Within PBE+D3(BJ), a sheet of Nb2O5 in P21/m (2 layers) is found to have an average distance from each atom to its closest neighbor of 1.841 Å, a z_max − z_min of the atomic positions of 14.71 Å and an average interlayer spacing of 7.106 Å.
In experiments on MgS (Fm-3m), the formation enthalpy is -346 kJ/mol (298.15 K). Within DFT (PBE), rock-salt MgS in Fm-3m is found to have a formation energy per atom of -1.45 eV per atom.
Within PBE+D3, a (111)-oriented diamond-cubic germanium surface (19.5 Å film, hydrogen-capped) is found to have an ionization potential (IP) of 4.32 eV.
Within DFT (PBE), a (112̄0)-oriented Cs₂NaBr₃ surface in P3̄m1, No. 164 (7.1 Å film) (remark: doubtful: it includes the strain energy of another functional's geometry) is found to have a surface energy σ of 0.13 J/m².
Sn₄SeSO₆ in R3m, No. 160 was studied in DFT (PBEsol), where its volume per atom equals 16.7 Å³ per atom.
The neutral Cᵢ defect in VSnTe₄ in P2/m, No. 10 (24-atom cell, from the pure elements) was studied in MACE-MPA-0 (machine-learned potential) (remark: doubtful: it includes the strain energy of another functional's geometry), where its formation energy E_f equals 2.59 eV.
The O_Cl defect in dipotassium hexachloropalladate (K₂PdCl₆) in Fm3̄m, No. 225 (1 in 24) was studied in DFT (PBE) (remark: doubtful), where its net magnetic moment of the simulation cell (spin only) equals 1 μB and its maximum local spin moment equals 0.702 μB.
Within DFT (PBE), the neutral V_Nb defect in TiTa₂NbC₄ in R3m, No. 160 (32-atom cell) is found to have an average outward relaxation of the first-neighbor shell around the defect of 0.040 Å and a maximum atomic displacement in the host lattice of 0.066 Å.